r2SCAN with HSE06's shift gives glassy Ge26Sb43Te31 (remark: a learned potential made the glass) a refractive index at 1550 nm of 5.201.
r2SCAN+rVV10 predicts that amorphous Si63Mg37 oxynitride with 63% N (remark: a learned potential made the glass) has a density of 2.898 g/cm³, a Young's modulus of 171 GPa, a mean coordination of the cations of 4.28, a mean bond length of 1.875 Å and a formation energy of -1.78 eV/atom.
r2SCAN predicts that amorphous La61Si20Hf14Ta5 oxide (remark: a learned potential made the glass) has a static dielectric constant of 19.6.
HSE06 gives glassy Ge34Te66 (remark: a learned potential made the glass) a calculated gap without tail states of 1.21 eV.
a learned potential gives amorphous Si17Ga6Te77 a density of 4.905 g/cm³, a number density of 27.55 atoms/nm³ and a mean coordination of 2.573.
r2SCAN+D3 gives glassy As24Ge6Se57Si13 (remark: a learned potential made the glass) a formation energy of -0.192 eV/atom.
r2SCAN predicts that glassy Zr0.67La0.25Ta0.08O1.915 (remark: a learned potential made the glass) has a static dielectric constant of 23.5.
r2SCAN gives glassy Hf0.57Al0.23Zr0.13La0.07O1.85 (remark: a learned potential made the glass) a static dielectric constant of 17.8.
r2SCAN gives amorphous Zr38Mo25Ti20Si17 (remark: a learned potential made the glass) a density of 6.578 g/cm³, a mean coordination of 12.3, a mean bond length of 2.981 Å and a formation energy of -0.180 eV/atom.
r2SCAN with HSE06's shift predicts that glassy Al0.75B0.25OxNy (N/(N+O) = 0.39) (remark: a learned potential made the glass) has a calculated Tauc gap of 4.86 eV and a refractive index at 633 nm of 1.786.
r2SCAN with HSE06's shift gives amorphous 53.8In2O3·29.2SnO2·16.9MgO (remark: a learned potential made the glass) a refractive index at 633 nm of 2.093.
r2SCAN gives glassy In0.65Ga0.18Zn0.17O1.415 (remark: a learned potential made the glass) a static dielectric constant of 14.9.